## Ti3MoIn2 in P4/mmm
PBEsol results
remark: doubtful
Drude plasma energy (along c): 1.941 eV
resistivity times mean free path, ρλ (along c): 24.70 10⁻¹⁶ Ω m²

## tetragonal Ti3CuZn2 in P4mm, no. 99
PBEsol results
Drude plasma energy (along c): 3.312 eV
resistivity times mean free path, ρλ (mean over directions): 10.47 10⁻¹⁶ Ω m²
resistivity times mean free path, ρλ (in the basal plane): 8.212 10⁻¹⁶ Ω m²
resistivity times mean free path, ρλ (along c): 23.27 10⁻¹⁶ Ω m²
Poisson's ratio (Hill average): 0.330
longitudinal speed of sound in a polycrystal: 5.385 km/s